Calculated properties

Compound & Space group & experimental value & Functional & Calculated E$_{gap}$ [eV] \\
\hline
Tl$_2$ZnTe$_2$ & No. 72 & - & G0W0 with spin-orbit coupling & 1.06 \\
TiNb$_3$O$_6$ & No. 148 & - & DD-RSH-CAM with spin-orbit coupling & 1.51 \\
Ag8Cd3ZnSi4Te8Se8 & C2 & - & r2SCAN+rVV10 & 0.74 \\
β-Ge$_3$N$_4$ & No. 176 & - & HSE & 3.62 \\
La$_3$SbN$_2$ & No. 164 & - & HSE & 0.00 \\
NiRhSb6 & C2/m & - & GGA-PBEsol & 0.00 \\
SrCa$_2$F$_6$ & No. 139 & - & HSE & 9.23 \\
CsMgI$_3$ & No. 194 & band gap 4.8 eV (CsNiCl3 type, approximate value) & r2SCAN+rVV10 & 3.63 \\
Rb2Pb4O7 & P-1 & - & HSE & 1.92 \\
Mg$_2$InTaO$_6$ & No. 146 & - & HSE & 5.52 \\
Ag$_{16}$Sn$_7$WSe$_{16}$S$_8$ & No. 6 & - & HSE & 0.52 \\
SrCa$_7$Sc$_{16}$Se$_{32}$ & No. 12 & - & HSEsol & 1.43 \\